{"compound": "HfNbSe6Ti", "space_group": "R3", "method": "LDA (VWN)", "remark": "doubtful: it includes the strain energy of another functional's geometry", "energy of mixing from Hf2NbSe6 and Ti2NbSe6 in the R-3 structure [meV/atom]": 7.586}